Simulation summary

Crystal  Space group  Theory  E$_{form}$ [eV per atom]
cesium lanthanum actinium oxide (Cs$_{3}$LaAc$_{2}$O$_{6}$)  C2/m  r2SCAN meta-GGA  -2.75
tantalum cobalt nitride (Ta$_{3}$Co$_{3}$N)  Fd-3m  r2SCAN meta-GGA  -0.49
rubidium calcium bromide (Rb$_{4}$CaBr$_{6}$)  R-3c  r2SCAN+rVV10  -2.10
tantalum niobium indium carbide (TaNbInC)  P-3m1  r2SCAN meta-GGA  -0.49